Relaxed structures from a DFT study of Mg on Ga's site next to O on P's site in GaP (F-43m)

They can include metastable forms and reference structures, such as a clean host or a free molecule. Learned potentials proposed many of the starting structures, and made any amorphous part.

A periodic cell (Ga127MgOP127), relaxed in DD-r2SCAN (10.7% exact exchange):
256
Lattice="-10.888 10.888 10.888 10.888 -10.888 10.888 10.888 10.888 -10.888" pbc="T T T"
Ga 11.028 8.24 -8.24
P 9.584 9.548 -6.872
P 6.815 6.817 -6.817
P 12.28 6.831 -6.831
P 6.791 12.251 -6.79
Ga 5.453 5.451 -5.45
Ga 10.885 5.464 -5.464
Ga 8.206 8.171 -5.488
Ga 5.437 10.892 -5.438
P 6.81 4.088 -4.088
P 12.249 4.098 -4.098
P 4.088 6.807 -4.088
P 9.534 6.815 -4.092
P 6.83 9.527 -4.11
P 4.077 12.252 -4.074
Ga 5.443 2.728 -2.728
Ga 10.887 2.73 -2.73
Ga 16.343 2.712 -2.712
Ga 8.169 5.449 -2.729
Ga 13.611 5.439 -2.715
Ga 5.46 8.167 -2.738
Ga 10.89 8.168 -2.718
Ga 2.72 10.887 -2.719
Ga 8.167 10.889 -2.726
Ga 5.438 13.617 -2.718
Ga 2.717 16.376 -2.682
P 6.8 1.362 -1.361
P 12.249 1.367 -1.367
P 17.706 1.355 -1.355
P 4.097 4.096 -1.362
P 9.525 4.085 -1.363
P 14.975 4.079 -1.359
P 1.362 6.802 -1.361
P 6.813 6.81 -1.364
P 12.248 6.804 -1.358
P 4.092 9.524 -1.37
P 9.527 9.53 -1.36
P 6.802 12.251 -1.363
P 4.073 14.98 -1.353
P 1.378 1.337 -1.337
P 1.339 17.761 -1.303
Ga 5.442 0.001 -0.001
Ga 10.891 0.003 -0.003
Ga 16.34 -0.001 0.001
Ga 2.711 2.725 -0.044
Ga 8.161 2.721 -0.001
Ga 13.612 2.721 0.002
Ga 0 5.436 0.001
Ga 10.885 5.442 0.003
Ga 5.449 5.45 -0.003
Ga 2.725 8.164 -0.006
Ga 8.168 8.167 0.002
Ga 5.445 10.885 -0.002
Ga 2.72 13.606 0.003
Ga -0.001 16.334 -0.001
Mg 0.261 -0.261 0.262
P 4.015 1.303 1.34
P -1.304 17.761 1.34
P 6.804 -1.361 1.362
P 12.251 -1.359 1.359
P 17.705 -1.359 1.359
P -1.337 1.337 1.379
P 9.527 1.36 1.359
P 14.973 1.362 1.363
P 1.358 4.071 1.359
P 6.777 4.057 1.361
P 12.249 4.083 1.362
P -1.362 6.802 1.363
P 4.082 6.804 1.36
P 9.517 6.796 1.364
P 1.358 9.524 1.359
P 6.805 9.526 1.362
P 4.083 12.246 1.361
P 1.361 14.971 1.362
O 1.476 -1.477 1.477
Ga 2.647 -0.141 2.648
Ga 5.466 -2.732 2.732
Ga 10.892 -2.722 2.722
Ga 16.337 -2.71 2.71
Ga 8.169 -0.003 2.72
Ga 13.612 0.006 2.725
Ga 19.05 0.044 2.712
Ga -0.044 2.725 2.712
Ga 5.399 2.682 2.717
Ga 10.889 2.719 2.721
Ga 16.333 2.726 2.725
Ga 2.709 5.439 2.71
Ga 8.149 5.427 2.722
Ga 13.609 5.446 2.724
Ga -0.006 8.164 2.725
Ga 5.441 8.164 2.722
Ga 10.882 8.163 2.725
Ga -2.72 10.887 2.721
Ga 2.721 10.884 2.722
Ga 8.166 10.886 2.725
Ga 0.002 13.606 2.72
Ga 5.448 13.603 2.724
Ga 2.731 16.309 2.732
Ga -2.682 16.376 2.717
P 1.339 1.303 4.016
P 6.814 -4.091 4.091
P 12.248 -4.085 4.085
P 4.057 -1.393 4.057
P 9.529 -1.361 4.084
P 14.971 -1.36 4.083
P 6.795 1.353 4.073
P 12.251 1.37 4.092
P -1.363 4.096 4.098
P 4.071 4.073 4.071
P 9.523 4.074 4.078
P 14.968 4.088 4.089
P -4.089 6.807 4.089
P 1.359 6.804 4.083
P 6.799 6.799 4.081
P 12.247 6.805 4.084
P -1.371 9.524 4.092
P 4.085 9.527 4.085
P 9.526 9.526 4.086
P 1.36 12.246 4.084
P 6.809 12.248 4.088
P -4.075 12.252 4.078
P -1.354 14.98 4.073
P 4.091 14.961 4.091
Ga 8.172 -2.723 5.449
Ga 13.611 -2.722 5.442
Ga -0.001 0.001 5.442
Ga 5.424 0.002 5.424
Ga 10.89 0.002 5.446
Ga -2.728 2.728 5.444
Ga 2.717 2.682 5.4
Ga 8.159 2.718 5.439
Ga 5.437 5.435 5.438
Ga 10.884 5.439 5.438
Ga -0.004 5.45 5.45
Ga 2.721 8.164 5.442
Ga 8.161 8.163 5.446
Ga -5.439 10.892 5.438
Ga -0.003 10.885 5.446
Ga -2.719 13.617 5.439
Ga 2.723 13.603 5.449
Ga 5.452 -5.453 5.453
Ga 10.892 -5.451 5.451
Ga 2.731 -2.732 5.467
Ga 13.609 2.739 5.461
Ga -5.451 5.451 5.453
Ga -2.739 8.167 5.461
Ga 5.451 10.883 5.451
P 6.811 -6.811 6.811
P 12.246 -6.815 6.815
P 4.091 -4.091 6.815
P 9.528 -4.088 6.809
P 1.361 -1.361 6.805
P 6.789 -1.362 6.79
P 12.249 -1.362 6.806
P -1.362 1.362 6.801
P 4.073 1.353 6.796
P 9.524 1.363 6.803
P -4.089 4.088 6.811
P 1.36 4.057 6.778
P 6.799 4.077 6.8
P 12.248 4.11 6.831
P -6.817 6.817 6.816
P -1.365 6.81 6.814
P 4.081 6.799 6.8
P 9.525 6.79 6.792
P -4.111 9.527 6.831
P 1.361 9.526 6.806
P 6.814 9.529 6.815
P 4.087 12.247 6.809
P -6.791 12.25 6.792
P -1.363 12.251 6.803
Ga 2.721 5.427 8.15
Ga 10.909 -8.2 8.201
Ga 8.175 -5.456 8.176
Ga 13.612 -5.446 8.162
Ga 5.448 -2.723 8.173
Ga 10.889 -2.725 8.167
Ga 2.72 -0.003 8.17
Ga 8.158 0.001 8.158
Ga -0.002 2.721 8.162
Ga 5.438 2.718 8.159
Ga 10.886 2.726 8.167
Ga -2.729 5.449 8.17
Ga 8.16 5.444 8.161
Ga -5.489 8.171 8.206
Ga 0.001 8.167 8.169
Ga 5.445 8.163 8.162
Ga 10.844 8.176 8.163
Ga -2.727 10.889 8.167
Ga 2.724 10.886 8.167
Ga 8.2 10.866 8.201
P 9.532 -6.819 9.533
P 6.809 -4.088 9.529
P 4.083 -1.361 9.53
P 9.52 -1.362 9.521
P 1.358 1.36 9.528
P 6.802 1.363 9.525
P 12.246 1.36 9.528
P -1.364 4.085 9.525
P 4.077 4.074 9.524
P 9.526 4.088 9.527
P -4.093 6.815 9.535
P 1.363 6.796 9.518
P 6.791 6.79 9.526
P -1.361 9.53 9.528
P 4.085 9.526 9.527
P -6.873 9.548 9.585
P 9.551 9.509 9.552
Ga 8.162 8.176 10.844
Ga 8.2 -8.2 10.91
Ga 5.451 -5.451 10.893
Ga 2.721 -2.722 10.893
Ga 8.166 -2.725 10.89
Ga -0.004 0.003 10.891
Ga 5.445 0.002 10.891
Ga 10.884 -0.003 10.885
Ga -2.73 2.73 10.887
Ga 2.72 2.719 10.89
Ga 8.167 2.726 10.887
Ga 0.002 5.442 10.886
Ga 5.437 5.439 10.885
Ga -5.464 5.464 10.886
Ga -2.719 8.168 10.891
Ga 2.724 8.163 10.882
Ga -8.241 8.24 11.029
P 6.814 -6.815 12.247
P 4.085 -4.085 12.249
P 6.805 -1.362 12.25
P 9.527 1.36 12.247
P 6.83 4.11 12.249
P -1.359 6.804 12.249
P 4.083 6.805 12.248
P 1.358 -1.359 12.252
P -1.368 1.367 12.25
P 4.092 1.37 12.252
P -4.099 4.098 12.25
P 1.361 4.083 12.25
P -6.831 6.831 12.281
Ga 8.161 -5.446 13.613
Ga 5.441 -2.722 13.612
Ga 2.724 0.006 13.613
Ga 0.001 2.721 13.613
Ga 5.46 2.739 13.61
Ga -2.716 5.439 13.612
Ga 2.723 5.446 13.61
P 4.082 -1.36 14.972
P 1.362 1.362 14.974
P -1.36 4.079 14.976
P 4.088 4.088 14.969
Ga 2.709 -2.71 16.337
Ga 0 -0.001 16.341
Ga -2.713 2.712 16.344
Ga 2.724 2.726 16.334
P 1.358 -1.359 17.705
P -1.356 1.355 17.707
Ga 2.711 0.044 19.051

A periodic cell (Ga127MgOP127, charge -1, net moment 1 μB), relaxed in DD-r2SCAN (10.7% exact exchange):
256
Lattice="-10.888 10.888 10.888 10.888 -10.888 10.888 10.888 10.888 -10.888" pbc="T T T"
Ga 10.893 8.164 -8.164
Ga 8.179 10.887 -8.158
P 6.81 6.799 -6.799
P 12.249 6.802 -6.801
P 9.535 9.525 -6.798
P 6.813 12.247 -6.801
Ga 10.882 5.436 -5.436
Ga 8.168 8.166 -5.44
Ga 5.453 10.887 -5.434
P 6.791 4.085 -4.085
P 12.214 4.063 -4.062
P 4.079 6.806 -4.079
P 9.521 6.805 -4.08
P 14.966 6.793 -4.08
P 6.81 9.528 -4.074
Ga 5.444 2.716 -2.715
Ga 10.829 2.697 -2.696
Ga 16.358 2.732 -2.732
Ga 2.72 5.444 -2.719
Ga 13.593 5.424 -2.73
Ga 8.141 5.457 -2.722
Ga 5.432 8.176 -2.719
Ga 10.887 8.16 -2.72
Ga 8.169 10.888 -2.716
Ga 5.443 13.612 -2.724
P 1.364 1.361 -1.361
P 6.808 1.363 -1.363
P 17.7 1.358 -1.357
P 14.949 4.038 -1.38
P 4.079 4.085 -1.358
P 9.479 4.099 -1.367
P 1.359 6.81 -1.36
P 6.783 6.819 -1.356
P 12.245 6.793 -1.363
P 4.074 9.537 -1.358
P 9.526 9.523 -1.357
P 6.805 12.251 -1.359
P 4.087 14.974 -1.359
P 1.363 17.689 -1.362
O 12.811 1.15 -1.149
Mg 11.223 0.293 -0.293
Ga 13.637 2.531 -0.11
Ga 0.005 0 0
Ga 5.451 0.005 -0.005
Ga 16.363 -0.023 0.023
Ga 2.723 2.728 0.009
Ga 8.156 2.73 0.03
Ga 0.002 5.449 0.005
Ga 10.884 5.408 -0.017
Ga 16.31 5.412 -0.007
Ga 5.427 5.456 0.008
Ga 2.714 8.176 0.005
Ga 8.165 8.158 0.004
Ga 13.605 8.156 -0.008
Ga 5.444 10.889 0.003
Ga 10.883 10.887 0.002
Ga 2.724 13.61 0
Ga 0.005 16.326 0
P 12.27 -1.343 1.343
P 9.56 1.382 1.304
P 12.257 3.972 1.264
P 14.962 6.786 1.348
P 1.364 -1.362 1.362
P 6.819 -1.35 1.35
P 17.72 -1.377 1.377
P 14.998 1.322 1.381
P -1.355 1.362 1.362
P 4.083 1.362 1.363
P 1.364 4.097 1.375
P 6.781 4.1 1.365
P 17.693 4.076 1.358
P -1.359 6.809 1.367
P 4.071 6.82 1.372
P 9.531 6.786 1.354
P 1.356 9.533 1.369
P 6.803 9.526 1.368
P 12.244 9.519 1.355
P -1.362 12.245 1.365
P 9.521 12.249 1.365
P 4.084 12.251 1.366
P 1.364 14.968 1.365
P -1.353 17.687 1.363
Ga 5.459 -2.709 2.71
Ga 10.921 -2.687 2.687
Ga 16.337 -2.73 2.731
Ga 13.615 -0.051 2.725
Ga 2.726 0.001 2.724
Ga 8.211 0.036 2.666
Ga 0.003 2.724 2.724
Ga 5.441 2.728 2.728
Ga 10.854 2.71 2.699
Ga 16.336 2.711 2.721
Ga 8.16 5.441 2.724
Ga 13.595 5.373 2.655
Ga 2.716 5.47 2.749
Ga -0.003 8.174 2.738
Ga 5.435 8.175 2.737
Ga 10.885 8.151 2.714
Ga -2.723 10.884 2.731
Ga 2.717 10.897 2.732
Ga 8.158 10.888 2.732
Ga -0.001 13.608 2.728
Ga 5.443 13.615 2.729
Ga -2.72 16.329 2.723
Ga 2.726 16.333 2.726
P 12.252 6.765 4.044
P 6.809 -4.077 4.078
P 12.246 -4.076 4.076
P 4.088 -1.363 4.081
P 9.532 -1.35 4.059
P 14.992 -1.369 4.105
P 1.363 1.362 4.087
P 6.816 1.358 4.066
P 12.25 1.357 4.062
P -1.359 4.084 4.081
P 4.077 4.09 4.092
P 9.531 4.09 4.084
P 14.966 4.071 4.069
P 1.364 6.844 4.124
P 6.802 6.81 4.087
P -1.357 9.534 4.102
P 4.074 9.54 4.102
P 9.529 9.521 4.08
P 6.793 12.249 4.101
P 1.357 12.251 4.096
P -1.367 14.969 4.084
P 4.078 14.969 4.095
Ga 5.449 -5.439 5.44
Ga 10.893 -5.437 5.437
Ga 16.325 -5.445 5.445
Ga 2.726 -2.725 5.443
Ga 8.177 -2.707 5.425
Ga 13.609 -2.725 5.443
Ga 0.005 0 5.45
Ga 5.454 0.005 5.433
Ga 10.889 0.004 5.425
Ga -2.719 2.724 5.446
Ga 8.164 2.723 5.433
Ga 13.6 2.709 5.429
Ga -0.002 5.449 5.445
Ga 10.886 5.443 5.44
Ga 16.324 5.437 5.433
Ga 13.604 8.139 5.418
Ga -2.728 8.164 5.447
Ga 8.163 8.169 5.446
Ga 10.89 10.883 5.44
Ga -2.747 13.611 5.431
Ga 2.72 2.727 5.452
Ga 5.436 5.455 5.451
Ga 2.707 8.233 5.515
Ga -0.004 10.905 5.48
Ga 5.422 10.895 5.476
Ga 2.705 13.618 5.465
P 6.822 -6.797 6.797
P 12.248 -6.803 6.803
P 9.53 -4.074 6.797
P 1.364 -1.365 6.808
P 6.805 -1.365 6.8
P 12.247 -1.356 6.799
P -1.36 1.362 6.808
P 4.087 1.359 6.802
P 9.525 1.36 6.798
P 14.97 1.364 6.803
P -4.084 4.086 6.802
P 1.36 4.089 6.81
P 6.804 4.086 6.802
P 12.248 4.078 6.799
P -1.357 6.804 6.798
P 4.078 6.819 6.817
P 9.529 6.807 6.804
P 14.965 6.797 6.798
P -4.107 9.523 6.788
P 6.805 9.53 6.812
P 12.252 9.513 6.791
P -1.409 12.255 6.79
P 4.061 12.269 6.85
P 1.369 9.625 6.917
Ga 10.892 -8.165 8.165
Ga 8.175 -5.437 8.162
Ga 5.443 -2.729 8.161
Ga 10.889 -2.717 8.161
Ga 2.724 0 8.166
Ga 8.165 -0.001 8.16
Ga 13.605 0.005 8.162
Ga -0.003 2.728 8.169
Ga 5.443 2.724 8.164
Ga 10.885 2.719 8.16
Ga 8.169 5.442 8.164
Ga 13.608 5.437 8.161
Ga -2.724 5.456 8.165
Ga 2.712 5.459 8.179
Ga -5.447 8.16 8.16
Ga -0.034 8.19 8.178
Ga 5.448 8.168 8.177
Ga 10.891 8.164 8.164
Ga -2.732 10.859 8.159
Ga 8.172 10.89 8.168
Ga 2.749 10.999 8.358
P 9.532 -6.802 9.528
P 6.793 -4.1 9.527
P 4.083 -1.366 9.526
P 9.521 -1.365 9.527
P 1.357 1.361 9.526
P 6.805 1.359 9.525
P 12.245 1.363 9.528
P -1.363 4.09 9.528
P 4.082 4.085 9.524
P 9.528 4.08 9.527
P -4.072 6.822 9.53
P 1.362 6.827 9.532
P 6.813 6.801 9.529
P -6.805 9.525 9.526
P 9.533 9.526 9.527
P -1.328 9.584 9.506
P 4.11 9.508 9.567
Ga 8.172 -8.167 10.886
Ga 8.158 -2.731 10.888
Ga 5.444 -0.003 10.887
Ga 10.883 -0.002 10.889
Ga -2.723 2.728 10.889
Ga 2.717 2.727 10.883
Ga 8.169 2.716 10.888
Ga 5.453 5.435 10.89
Ga -5.434 5.455 10.883
Ga 0.001 5.463 10.884
Ga -8.162 8.164 10.888
Ga -2.677 8.222 10.852
Ga 2.727 8.163 10.94
Ga 8.179 8.158 10.889
P 4.074 1.359 12.239
P 1.359 4.089 12.244
P 6.81 4.074 12.249
P -1.356 6.829 12.238
P 6.803 -1.367 12.251
P -4.083 4.089 12.253
P -6.8 6.807 12.251
P 4.104 6.784 12.257
Ga 8.163 -5.446 13.607
Ga 5.435 -2.737 13.602
Ga 2.714 -0.004 13.601
Ga 0.001 2.727 13.605
Ga 5.432 2.719 13.601
Ga 2.721 5.445 13.613
Ga -2.711 5.463 13.596
P 6.802 -4.087 14.966
P 4.071 -1.371 14.956
P 1.359 1.36 14.966
P 6.783 1.357 14.957
P -1.358 4.091 14.963
P 4.079 4.079 14.97
Ga 5.427 -0.008 16.32
Ga -2.713 2.726 16.325
Ga 2.72 2.719 16.332
P -1.356 1.361 17.69
P 4.079 1.358 17.691
Ga 2.723 -0.008 19.049

A periodic cell (Ga127MgOP127, charge -2), relaxed in DD-r2SCAN (10.7% exact exchange):
256
Lattice="-10.888 10.888 10.888 10.888 -10.888 10.888 10.888 10.888 -10.888" pbc="T T T"
Ga 10.889 8.161 -8.16
P 6.809 6.803 -6.802
P 12.25 6.8 -6.791
P 9.519 9.533 -6.813
Ga 8.135 13.603 -5.475
Ga 10.898 5.429 -5.414
Ga 8.168 8.168 -5.445
P 6.82 4.082 -4.073
P 9.526 6.813 -4.079
P 6.803 9.534 -4.087
P 9.511 12.254 -4.1
P 6.795 14.963 -4.09
P 12.272 4.076 -4.048
Ga 5.466 2.713 -2.707
Ga 2.725 5.444 -2.725
Ga 8.144 5.475 -2.711
Ga 13.621 5.476 -2.733
Ga 5.431 8.181 -2.726
Ga 10.889 8.175 -2.721
Ga 8.161 10.894 -2.726
Ga 5.434 13.607 -2.729
Ga 2.724 16.332 -2.726
Ga 10.975 2.818 -2.526
P 6.834 1.364 -1.357
P 4.088 4.084 -1.365
P 14.935 4.076 -1.384
P 6.785 6.833 -1.357
P 12.244 6.818 -1.356
P 4.072 9.535 -1.36
P 9.524 9.538 -1.362
P 1.364 12.245 -1.36
P 6.799 12.253 -1.362
P 4.085 14.975 -1.359
P 1.363 17.693 -1.359
P 9.471 4.155 -1.324
O 11.903 2.187 -1.016
Ga 13.413 2.818 -0.088
Ga 2.728 2.715 -0.009
Ga 19.033 2.713 -0.016
Ga 16.302 5.429 -0.01
Ga 5.438 5.453 0.003
Ga 10.86 5.481 0.027
Ga 2.715 8.168 0.003
Ga 8.154 8.188 0.005
Ga 0.002 10.883 0.004
Ga 5.434 10.897 0.004
Ga 2.723 13.613 0.003
Ga 0.003 16.331 0.006
Ga 8.186 2.721 0.052
P 14.85 1.376 1.247
P 9.596 1.352 1.291
P 20.402 1.356 1.35
P 1.357 4.068 1.344
P 17.671 4.075 1.346
P 4.093 1.359 1.352
P 6.792 4.1 1.365
P 12.212 4.155 1.416
P 4.076 6.809 1.362
P 9.507 6.843 1.38
P 1.358 9.525 1.369
P 6.794 9.541 1.366
P -1.35 12.244 1.373
P 4.078 12.254 1.371
P 9.521 12.252 1.367
P 1.364 14.972 1.37
P -1.362 17.691 1.367
P 1.362 20.411 1.362
Ga 16.251 2.702 2.643
Ga 2.729 0.004 2.713
Ga 8.229 0.047 2.658
Ga 13.589 -0.034 2.677
Ga 19.032 -0.005 2.706
Ga -0.008 2.712 2.707
Ga 5.451 2.722 2.722
Ga 10.836 2.721 2.702
Ga 2.717 5.425 2.706
Ga 8.157 5.452 2.73
Ga 13.599 5.475 2.744
Ga -0.004 8.162 2.736
Ga 5.437 8.173 2.729
Ga 10.883 8.188 2.734
Ga -2.707 10.883 2.744
Ga 2.72 10.886 2.74
Ga 8.151 10.9 2.737
Ga 0.016 13.601 2.743
Ga 5.443 13.614 2.735
Ga -2.711 16.322 2.739
Ga 2.73 16.327 2.736
P 9.542 -1.354 4.048
P 17.648 1.366 4.038
P 4.095 -1.355 4.07
P 14.974 -1.355 4.073
P 1.36 1.36 4.074
P 6.825 1.356 4.062
P 12.245 1.364 4.053
P -1.373 4.068 4.064
P 4.082 4.075 4.077
P 9.523 4.1 4.095
P 14.96 4.082 4.068
P 1.358 6.769 4.059
P 6.798 6.81 4.089
P 12.244 6.833 4.103
P -1.348 9.534 4.109
P 4.079 9.519 4.09
P 9.521 9.541 4.093
P 1.365 12.242 4.108
P 6.783 12.243 4.105
P -4.039 12.254 4.128
P -1.346 14.963 4.104
P 4.075 14.959 4.107
Ga 2.729 -2.708 5.434
Ga 8.185 -2.708 5.417
Ga 13.611 -2.723 5.425
Ga -0.006 0.004 5.436
Ga 5.46 0.009 5.427
Ga 10.895 0.002 5.416
Ga 16.326 -0.002 5.431
Ga 2.72 2.722 5.442
Ga 8.166 2.722 5.437
Ga 13.595 2.713 5.421
Ga -0.01 5.426 5.428
Ga 5.441 5.436 5.446
Ga 16.326 5.435 5.432
Ga 10.884 5.453 5.45
Ga 2.711 8.135 5.429
Ga -2.718 8.158 5.448
Ga 8.152 13.614 5.444
Ga -5.433 16.323 5.449
Ga 8.159 8.173 5.451
Ga -5.431 10.886 5.45
Ga 0.042 10.862 5.507
Ga 5.392 10.897 5.496
Ga -2.643 13.59 5.525
Ga 2.747 13.566 5.498
P 12.247 -6.801 6.803
P 4.094 -4.06 6.794
P 9.521 -4.084 6.797
P 14.972 -4.082 6.799
P 1.361 -1.353 6.799
P 6.818 -1.355 6.793
P 12.247 -1.363 6.794
P 4.09 1.36 6.798
P 9.536 1.359 6.795
P 14.963 1.36 6.795
P 1.36 4.078 6.801
P 6.81 4.075 6.805
P 12.253 4.084 6.8
P -6.8 6.806 6.803
P -1.365 6.775 6.788
P 4.089 6.787 6.799
P 9.526 6.809 6.812
P -4.074 9.533 6.802
P 1.403 9.466 6.79
P 6.798 9.519 6.808
P -6.796 12.248 6.813
P 9.517 12.254 6.81
P 6.781 14.959 6.812
P 3.992 12.157 6.896
P -1.248 12.265 6.926
Ga -0.018 8.17 8.136
Ga 5.39 13.566 8.141
Ga 10.884 -8.163 8.165
Ga 8.152 -5.449 8.157
Ga 5.454 -2.708 8.158
Ga 10.886 -2.724 8.157
Ga 2.725 0.007 8.163
Ga 8.175 0.004 8.158
Ga 13.603 -0.001 8.157
Ga -0.008 2.725 8.159
Ga 5.446 2.722 8.167
Ga 10.897 2.715 8.16
Ga -2.727 5.439 8.158
Ga 8.182 5.425 8.171
Ga 2.716 5.452 8.172
Ga 5.46 8.134 8.177
Ga -5.425 8.165 8.165
Ga 10.884 8.168 8.173
Ga -8.158 10.887 8.172
Ga -2.678 10.854 8.187
Ga 8.148 10.886 8.168
Ga 2.462 10.902 8.426
P 9.517 -6.804 9.524
P 6.791 -4.088 9.526
P 12.246 -4.083 9.524
P 4.088 -1.353 9.527
P 9.526 -1.365 9.526
P 1.361 1.365 9.526
P 6.813 1.36 9.527
P -1.362 4.083 9.526
P 4.086 4.078 9.528
P 9.544 4.068 9.53
P -4.063 6.814 9.53
P 1.366 6.814 9.522
P 6.829 6.769 9.53
P -6.794 9.525 9.529
P 4.098 9.465 9.484
P 9.518 9.525 9.53
P -1.284 9.563 9.513
P 6.78 12.242 9.522
Mg 0.439 11.255 10.449
Ga -2.654 8.216 10.839
Ga 5.381 10.862 10.845
Ga 10.882 -5.445 10.885
Ga 2.721 -2.713 10.887
Ga 8.159 -2.727 10.887
Ga -0.003 0.008 10.89
Ga 5.451 0.004 10.893
Ga -2.724 2.728 10.889
Ga 2.729 2.725 10.896
Ga 8.18 2.712 10.896
Ga 5.459 5.426 10.897
Ga -5.431 5.454 10.883
Ga 0.012 5.458 10.876
Ga -8.157 8.164 10.89
Ga 2.752 8.169 10.905
Ga 8.152 8.162 10.892
Ga -5.416 10.89 10.881
Ga 10.883 10.883 10.886
P 4.079 -4.075 12.249
P 1.361 4.083 12.25
P -1.348 6.819 12.235
P -4.049 9.534 12.233
P 6.779 9.534 12.236
P 1.375 9.563 12.171
P 9.52 -4.085 12.25
P 1.362 -1.35 12.251
P 6.813 -1.355 12.257
P 4.099 1.366 12.264
P -4.083 4.087 12.254
P 6.823 4.068 12.261
P -6.798 6.804 12.255
P 4.1 6.775 12.253
Ga 0.048 8.216 13.541
Ga 8.149 -5.454 13.599
Ga 5.445 -2.72 13.608
Ga 2.725 0.006 13.614
Ga -0.001 2.728 13.612
Ga 5.475 2.715 13.641
Ga 2.73 5.439 13.614
Ga -2.706 5.462 13.594
Ga -5.417 8.18 13.59
Ga 5.44 8.158 13.606
P 6.802 -4.085 14.966
P 4.087 -1.354 14.973
P 1.361 1.365 14.977
P -1.366 4.087 14.971
P 4.09 4.075 14.98
P -4.077 6.809 14.964
P 1.357 6.814 14.951
Ga 2.725 -2.708 16.345
Ga -0.004 0.009 16.341
Ga 2.729 2.719 16.342
Ga -5.439 5.446 16.327
Ga 0.005 5.454 16.319
P 1.36 -1.353 17.703
P 1.359 1.357 20.412
